DFT results

| Crystal | Symmetry | Method | Remark | Computed direct band gap [eV] |
|---|---|---|---|---|
| GeO8Pb2Si | C2/m, No. 12 | HSE12s | - | 1.707 |
| O4Sn3Zn | Pmm2, No. 25 | GW (G₀W₀@r²SCAN) | - | 2.576 |
| LaNbO6SrZn | P1, No. 1 | MGGAC | - | 3.843 |
| K2BaPtO4 | I-4m2 | HSE06 | doubtful | 0.613 |